Simulation summary

| Formula | Space group | Functional | Lowest photon energy with direct absorption coefficient α_dir ≥ 1 μm⁻¹ [eV] | Theoretical E_onset − Eg [eV] | Lowest photon energy with direct absorption coefficient α_dir ≥ 10 μm⁻¹ [eV] | Absorption coefficient at 589 nm from direct transitions [per μm] | Ideal solar cell efficiency η (thickness L = 0.5 μm, direct absorption) [%] |
|---|---|---|---|---|---|---|---|
| C18H18O | P21 | r2SCAN+rVV10 shifted to the HSE06 gap | 3.57 | 0.08 | 4.39 | 0.00 | 0.8 |